{"compound": "full-Heusler Ga2RhLi", "system": "r2SCAN-optimized geometry", "method": "r2SCAN + Boltzmann transport with a constant relaxation time", "remark": "this method missed its lab check on Hall coefficients for a constant mean free path", "ordinary low-field Hall coefficient R_H at 295 K (negative for electrons) [×10⁻¹⁰ m³/C]": 1.01}
{"compound": "shorted parallel-plate capacitor made of (0001)-oriented WZ AlN and (111)-oriented, nitrogen-terminated HfN electrodes", "system": "single-domain film of 8 cation layers, sharp interfaces, rocksalt HfN electrodes strained to the film lattice", "method": "TASK on r2SCAN+rVV10 geometries", "remark": "the same calculation in r2SCAN+rVV10 missed its lab check; includes any change in the interface's bonding", "change in electron Schottky barrier height on polarization reversal (P away from minus toward the electrode) [eV]": -1.77}
{"compound": "cubic Sc2O3", "system": "W(Sc) center, Wyckoff 8a site, 6-fold coordinated by O, mean neighbour distance 2.12 Å", "method": "DD-RSH-CAM", "nearest-neighbour distance d_NN of W (neighbour: O), charge +3 [angstrom]": 1.91, "off-center displacement of W (charge state +3) [angstrom]": 0.00, "nearest-neighbour distance d_NN of W (neighbour: O), charge +2 [angstrom]": 1.97, "off-center displacement of W (charge state +2) [angstrom]": 0.00, "nearest-neighbour distance d_NN of W (neighbour: O), charge +1 [angstrom]": 2.02, "off-center displacement of W (charge state +1) [angstrom]": 0.00}
{"compound": "Ta4N5", "space_group": "I4/m", "method": "RPBE//rev-vdW-DF2", "remark": "not checked against measurements", "E_form [eV atom⁻¹]": -0.90}
{"compound": "Co6ZrGe6", "space_group": "P6/mmm", "system": "r2SCAN-optimized geometry", "method": "HSE06 + Boltzmann transport with a constant relaxation time", "remark": "the same calculation in r2SCAN missed its lab check on Hall coefficients for a constant mean free path; so anisotropic that a polycrystal's value can lie far from the mean", "weak-field ordinary Hall coefficient at 295 K with the magnetic field along the a axis [×10⁻¹⁰ m³/C]": 1.93, "low-field ordinary Hall coeff. (295 K, B ∥ c, n-type negative) [×10⁻¹⁰ m³/C]": 5.33, "ordinary Hall effect (OHE) coefficient averaged over orientations at 295 K (weak field, negative for electrons) [×10⁻¹⁰ m³/C]": 3.06}
{"compound": "α-cristobalite SiO2(101) with 4.9 single silanols per nm²", "system": "reaction O-H* + AlEt3 → O-AlEt2* + C2H6 (first ligand exchange), 1.63 nm² cell", "method": "r2SCAN+rVV10", "difference in zero-point energy between the transition state and the adsorbed state [eV]": -0.10, "zero-point correction to E_TS, with the separated reactants as the zero of energy [eV]": -0.05, "ZPE contribution to the adsorption energy of the precursor state before reaction [eV]": 0.05, "zero-point vibrational energy (ZPVE) correction to the reaction energy between separated reactants and separated products [eV]": 0.03}
{"compound": "polar orthorhombic (Pca21) Hf0.5Zr0.5O2 with Ce on 6.25% of the cation sites", "system": "(111) film at -2% biaxial strain, one quasi-random Hf15Zr15Ce2O64 cell, uniform polarization reversal through the tetragonal structure", "method": "r2SCAN+rVV10", "remark": "not checked against measurements", "ferroelectric switching barrier [meV per formula unit]": 51.1, "E_reversed − E_initial (dopants fixed in place) [meV per formula unit]": 9.0, "spontaneous polarization P_s (half the switched charge along c) [μC cm⁻²]": 55.6, "out-of-plane P_s [μC cm⁻²]": 33.2}
{"compound": "vapor-phase conversion of MoCl4 to Mo(CH3N(CH3)NH)Cl3 by protonolysis with (CH3)2NNH2 (byproduct HCl)", "method": "transition-state theory with Eckart tunneling on ωB97M-V//ωB97X-D3(BJ)", "remark": "this method missed its lab check on rates; overstated, as the saddle lies below the reactants", "log10 rate constant (cm3 molecule-1 s-1, 100 °C, high-P limit)": -11.2, "log10 rate constant (cm3 molecule-1 s-1, 200 °C, high-P limit)": -12.0, "log10 rate constant (cm3 molecule-1 s-1, 300 °C, high-P limit)": -12.5, "log10 rate constant (cm3 molecule-1 s-1, 400 °C, high-P limit)": -12.8}
{"compound": "reaction RuCl2(CO)3* → RuCl(CO)3* + Cl* on Ru/Si-terminated CsCl-type RuSi(110)", "method": "rev-vdW-DF2", "remark": "this method puts whole depositions too far uphill", "reaction energy with each species adsorbed separately [eV]": -0.16}
{"compound": "CH3C(CH2)NCHCNC(ads) → CH3C(CH2)NCHC(ads) + CN(ads) on δ-Ni2Si(100) with Ni termination, axes b < a < c", "method": "optB88-vdW//rev-vdW-DF2", "remark": "the same calculation in rev-vdW-DF2 missed its lab check", "forward activation barrier from the adsorbed reactant [eV]": 0.81}
{"compound": "am-InGaZnO4", "system": "O atom (bonded to 1 In, 2 Ga and 1 Zn; to 1 In, 1 Ga and 1 Zn without the defect; 2.81 Å from the defect) at interstitial H (charge -1; as a hydroxyl; nearest metals Zn at 2.3 Å, Ga at 2.3 Å, Ga at 2.5 Å, Ga at 2.6 Å and Zn at 2.9 Å)", "method": "DFT (r2SCAN)", "remark": "not checked against measurements; a learned potential made the glass; it may ionize in a larger cell; metals trap two of the electrons, and in HSE06 such forms are almost never as stable as charge +1; without the cell's charged background, about 0.2 eV higher per unit of positive charge; with the core hole its sign may differ", "initial-state oxygen 1s core-electron binding energy minus its mean value in the film without defects [eV]": -0.11, "ΔE_B(O 1s, initial state) with respect to the same site in the defect-free cell [eV]": -0.11}
{"compound": "F-43m GaAs containing 8.1×10²⁰ cm⁻³ of Sn_Ga defects (3.7% of Ga sites)", "system": "periodically repeated neutral dopants, lattice constants fixed at the undoped r2SCAN values, no SOC", "method": "TASK on r2SCAN geometries", "remark": "the same calculation in HSE06 missed its lab check; the mass is rough, as the band is strongly mixed; the sampled k-points may miss some valleys", "optical effective mass of electrons m*_opt [m_0]": 0.228, "unscreened plasma energy ħω_p [eV]": 2.22}
{"compound": "beta-Si3N4", "space_group": "P63/m", "system": "(H(i) + P(Si)) complex, spin state with total moment 0 μB for defect charge +2 and 1 μB for defect charge +1, metastable form of the defect at charge +2", "method": "hybrid DFT (HSE06)", "remark": "it has rearranged away from the named sites; one charge is never the lowest (negative U); the pair isn't bound at some charges", "(+2/+1) thermodynamic transition level above the valence band edge [eV]": 3.25, "(+2/+1) thermodynamic transition level below the conduction band edge [eV]": 2.52}
{"compound": "gas-phase reaction InH2F → InH + HF", "method": "transition-state theory on r2SCAN-D4//PBE0-D3(BJ)", "remark": "not checked against measurements", "log10 of the HPL rate constant k∞ in s⁻¹ at 200 °C": -4.6, "log10 of the HPL rate constant k∞ in s⁻¹ at 300 °C": -1.4, "log10 of the HPL rate constant k∞ in s⁻¹ at 400 °C": 0.8}
{"compound": "free-standing HfO2 slab (parent phase: polar orthorhombic Pca21, orientation: (111), cation layers: 4)", "system": "c as polar axis, positive polar surface functionalized with OH⁻ and negative one with H⁺, areal density 1 per 45 Å² each", "method": "r2SCAN+rVV10", "remark": "not checked against measurements", "mean QTAIM charge of the cations in cation plane 1 from the surface at the positive end of the polarization [e]": 2.65, "mean QTAIM charge of the cations in cation plane 2 from the surface at the positive end of the polarization [e]": 2.66, "mean QTAIM charge of the cations in cation plane 3 from the surface at the positive end of the polarization [e]": 2.67, "mean QTAIM charge of the cations in cation plane 4 from the surface at the positive end of the polarization [e]": 2.64}
{"compound": "gas-phase reaction AsH2(NHtBu) → AsH + tBuNH2", "method": "ωB97M(2)//PBE0-D3(BJ)", "remark": "not checked against measurements", "298 K reaction enthalpy [kJ/mol]": 124.4}
{"compound": "*SiCl3 → *SiCl2 + *Cl over Mo(111)", "method": "rev-vdW-DF2", "remark": "not checked against measurements", "reaction energy with each species adsorbed separately [eV]": -0.72}
{"compound": "rock salt Ga0.75Sc0.25N with compensating vacancies on 4.17% of the cation sites and compensating vacancies on 4.17% of the N sites", "system": "relaxed lattice parameters and positions (zero stress), one Ga34Sc12N46 SQS, no configurational averaging", "method": "DFT (PBEsol)", "a [angstrom]": 4.324}
{"compound": "Pd2Si", "space_group": "P-62m", "method": "r2SCAN + spin-orbit coupling + Boltzmann transport", "remark": "the same calculation in r2SCAN missed its lab check; the phonons aren't converged", "electron mean free path λ along a at 295 K, from the ρλ product and the phonon-limited resistivity [nm]": 8.76, "electron mean free path λ along c at 295 K, from the ρλ product and the phonon-limited resistivity [nm]": 7.72, "current-weighted electron MFP along a at 295 K [nm]": 9.21, "current-weighted electron mean free path along the c axis at 295 K [nm]": 8.42}
{"compound": "clean (0001) surface of ruthenium", "system": "Ti atom (bonded to 4 N, and to Ru of the surface) of intact adsorbed Ti(NMe2)4, coverage 0.99 × 10¹⁴ cm⁻²", "method": "RPBE ΔSCF on r2SCAN+rVV10 geometries", "remark": "its lab check passed, but had no case like this; its calibration, in a metal, may not carry over; less sure for a transition metal in a compound", "Fermi-referenced Ti 2p3/2 XPS binding energy calibrated to a single measured peak [eV]": 454.93}
{"compound": "SnNbS2", "space_group": "P63/mmc", "system": "r2SCAN structure", "method": "HSE06 + Boltzmann transport with a constant mean free path", "remark": "the same calculation in r2SCAN missed its lab check; the mean Hall coefficient's sign depends on the scattering that is assumed; so anisotropic that a polycrystal's value can lie far from the mean", "weak-field ordinary Hall coefficient at 295 K with the magnetic field along the a axis [×10⁻¹⁰ m³/C]": -0.749, "low-field ordinary Hall coeff. (295 K, B ∥ c, n-type negative) [×10⁻¹⁰ m³/C]": -1.33, "ordinary Hall effect (OHE) coefficient averaged over orientations at 295 K (weak field, negative for electrons) [×10⁻¹⁰ m³/C]": -0.942}
{"compound": "gas-phase reaction TiMe4 + HF → TiMe3F + CH4", "method": "r2SCAN-D4//PBE0-D3(BJ)", "remark": "not checked against measurements; the reactants first form a complex; the barrier from the reactants' complex may be much higher", "ΔH^‡ at 298 K for one step, referenced to isolated reactants [kJ/mol]": -18.4}
{"compound": "the reaction vtms* → Si(CH3)2(CHCH2)* + CH3* on Cu(111)", "system": "vtms: vinyltrimethylsilane, SiC5H12", "method": "harmonic transition-state theory on RPBE//rev-vdW-DF2", "remark": "the reactant is unbound in this method, so this means little", "log10 of the forward rate constant in s⁻¹ at 200 °C": -7.4, "log10 of the forward rate constant in s⁻¹ at 300 °C": -4.0, "log10 of the forward rate constant in s⁻¹ at 400 °C": -1.7}
{"compound": "pristine (0001) facet of α-phase Al2O3", "system": "surface Al atom (bonded to 3 O, and to Cl of the adsorbate; 0.5 Å above the adsorbate-free surface's top heavy atom) beside the adsorbed product of the step HfCl4 → HfCl3* + Cl*, coverage 0.73 × 10¹⁴ cm⁻²", "method": "r2SCAN+rVV10", "remark": "the product may have lower forms", "d_min(Al–O) [angstrom]": 1.76, "length of the longest aluminum–oxygen bond [angstrom]": 1.77, "bond length between surface Al and adsorbate Cl [angstrom]": 2.12}